Simulation summary

At the r²SCAN+rVV10 level, C12H24N3O12Tb in #146 shows a minimum H–O interatomic distance of 0.99 angstrom, a minimum N–H interatomic distance of 1.02 angstrom, a minimum H–C interatomic distance of 1.09 angstrom, a minimum C–O interatomic distance of 1.25 angstrom and a minimum Tb–O interatomic distance of 2.33 angstrom. At the r2SCAN level, Cr5Ir6V in #71 shows a minimum V–Ir interatomic distance of 2.59 angstrom and a minimum Cr–Ir interatomic distance of 2.62 angstrom. According to r2SCAN, iridium trioxide (IrO3) in #182 has a minimum Ir–O interatomic distance of 1.90 angstrom. According to r²SCAN+rVV10, Br2HgN2 in #12 has a nearest-neighbour spacing d(N–N) of 1.09 angstrom and a minimum Hg–Br interatomic distance of 2.49 angstrom. At the r²SCAN+U level, Co3O8Te in #1 shows a minimum Co–O interatomic distance of 1.83 angstrom and a minimum Te–O interatomic distance of 1.91 angstrom. According to r²SCAN+U, CoO6PtY2 in #14 has a minimum Pt–O interatomic distance of 2.02 angstrom, a minimum Co–O interatomic distance of 2.05 angstrom and a minimum Y–O interatomic distance of 2.24 angstrom. According to r²SCAN+rVV10, NbBS in P-3m1 has a nearest-neighbour spacing d(B–B) of 1.85 angstrom, a minimum Nb–B interatomic distance of 2.43 angstrom and a minimum Nb–S interatomic distance of 2.47 angstrom. According to r2SCAN, NbNpO6Tl in #163 has a minimum Nb–O interatomic distance of 2.00 angstrom, a minimum Np–O interatomic distance of 2.06 angstrom and a minimum Tl–O interatomic distance of 2.86 angstrom. At the r2SCAN level, AgBa2Rh3Sn4 in #115 shows a minimum Rh–Sn interatomic distance of 2.67 angstrom, a minimum Ag–Sn interatomic distance of 2.74 angstrom and a minimum Ba–Rh interatomic distance of 3.54 angstrom. According to r²SCAN+U, Li5TiCl8 in Cmmm has a minimum Ti–Cl interatomic distance of 2.43 angstrom and a minimum Li–Cl interatomic distance of 2.48 angstrom. According to r2SCAN, Ga2La2Pd3Pt in #156 has a minimum Pd–Ga interatomic distance of 2.62 angstrom, a minimum Pt–Ga interatomic distance of 2.62 angstrom, a minimum La–Pd interatomic distance of 3.04 angstrom and a minimum La–Pt interatomic distance of 3.06 angstrom. According to r2SCAN, Ce3N5P in #140 has a minimum P–N interatomic distance of 1.65 angstrom and a minimum Ce–N interatomic distance of 2.41 angstrom. At the r2SCAN level, BaGa2NiZn in #123 shows a minimum Ni–Ga interatomic distance of 2.33 angstrom, a minimum Ni–Zn interatomic distance of 2.40 angstrom and a minimum Ba–Zn interatomic distance of 3.30 angstrom. At the r2SCAN level, AsHfNiZr in #11 shows a minimum Ni–As interatomic distance of 2.41 angstrom, a minimum Hf–Ni interatomic distance of 2.64 angstrom and a minimum Zr–Ni interatomic distance of 2.74 angstrom. At the r2SCAN level, CoCrP2 in #31 shows a minimum Cr–P interatomic distance of 2.25 angstrom and a minimum Co–P interatomic distance of 2.29 angstrom. According to r2SCAN, Ba6InMg23 in #225 has a nearest-neighbour spacing d(Mg–Mg) of 3.15 angstrom and a minimum Ba–In interatomic distance of 3.42 angstrom. According to r²SCAN+rVV10, Ba3LaS4 in #65 has a minimum La–S interatomic distance of 2.97 angstrom and a minimum Ba–S interatomic distance of 3.12 angstrom. At the r2SCAN level, Ga3Sc5Y in #193 shows a minimum Sc–Ga interatomic distance of 2.74 angstrom, a nearest-neighbour spacing d(Sc–Sc) of 3.13 angstrom and a nearest-neighbour spacing d(Y–Y) of 3.13 angstrom. According to r²SCAN+rVV10, Cl6InNaPb2 in #146 has a minimum Pb–Cl interatomic distance of 2.80 angstrom, a minimum Na–Cl interatomic distance of 2.85 angstrom and a minimum In–Cl interatomic distance of 3.07 angstrom. According to r2SCAN, Pt6Si5 in P21/m has a minimum Pt–Si interatomic distance of 2.34 angstrom. According to r2SCAN, Ga2MgPd2 in #15 has a minimum Pd–Ga interatomic distance of 2.54 angstrom and a minimum Mg–Pd interatomic distance of 2.66 angstrom. At the r2SCAN level, Co3PdPt4 in #65 shows a minimum Co–Pt interatomic distance of 2.62 angstrom and a minimum Pd–Pt interatomic distance of 2.71 angstrom. At the r²SCAN+rVV10 level, BaLa2Te3 in #164 shows a minimum La–Te interatomic distance of 3.22 angstrom and a minimum Ba–Te interatomic distance of 3.44 angstrom. At the r²SCAN+rVV10 level, Ag2Br6CaSr in #146 shows a minimum Ag–Br interatomic distance of 2.82 angstrom, a minimum Ca–Br interatomic distance of 2.88 angstrom and a minimum Sr–Br interatomic distance of 3.01 angstrom.